zinc-blende CdTe in F-43m, vacancy of Cd next to a vacancy of Cd, charge -2 by r2SCAN (remark: such values missed their lab check, which had only other elements) → initial-state ΔBE(Cd 3d) vs. defect-free crystal (single atom at r = 7.4 Å from defect center) 0.11 eV